Crystal	Space group	Case	Functional	two-signed Seebeck coefficient at 900 K [μV/K]
CaMg5Sb4	P-3m1	temperature: 900, bands: hse06, doping: 19	Boltzmann transport in two models of scattering (r2SCAN's bands fitted to HSE06's, with spin-orbit coupling)	89